DFT results

Within B2GP-PLYP-D3(BJ)//ωB97X-D3(BJ), the reaction RuFCl<sub>3</sub>(g) + e⁻ → RuFCl<sub>2</sub>⁻(g) + Cl(g) (remark: not checked against measurements; a ground state's spin is unsure) is found to have a thermochemical threshold energy at 0 K of -1.05 eV.